{"formula": "bare Mo(110)", "case": "surface Mo atom (bonded to 10 Mo, and to S of the adsorbate; level with the adsorbate-free surface's top heavy atom; one of 2 alike) beside reacted BuSH (split into C4H9S (on Mo) and H (on Mo)), coverage 0.89 per nm²", "xc": "PBEsol ΔSCF on r2SCAN+rVV10 geometries", "remark": "its lab check passed, but had no case like this; other products may be lower", "Fermi-referenced Mo 3d5/2 XPS binding energy calibrated to a single measured peak [eV]": 227.70, "Mo 3d5/2 CLS relative to the substrate component [eV]": -0.19}